## ZrNi5Al2 in I4/mmm
DFT-r2SCAN results
permittivity at 633 nm (ε1): 3.5
permittivity at 633 nm (ε2): 33

## BaSrPtGa in R3m
r2SCAN+rVV10 results
reflectance (450 nm): 47 %
reflectance (550 nm): 47 %
reflectance (633 nm): 55 %
reflectance (650 nm): 57 %

## TiMnCo2 in P4/mmm
DFT-r2SCAN results
electrons per atom (filled shells, Ti 3d): 2.9
band centre from the Fermi level (filled shells, Ti 3d): -2.58 eV
electrons per atom (filled shells, Mn 3d): 5.7
band centre from the Fermi level (filled shells, Mn 3d): -2.55 eV
electrons per atom (filled shells, Co 3d): 7.8
band centre from the Fermi level (filled shells, Co 3d): -2.34 eV

## Y2S6O21 in P-1, #2
DFT-r2SCAN results
electrons per atom (filled shells, Y 4d): 1.1
band centre from the valence band top (filled shells, Y 4d): -4.71 eV
electrons per atom (filled shells, S 3p): 1.3
band centre from the valence band top (filled shells, S 3p): -6.41 eV
electrons per atom (filled shells, O 2p): 4.8
band centre from the valence band top (filled shells, O 2p): -2.98 eV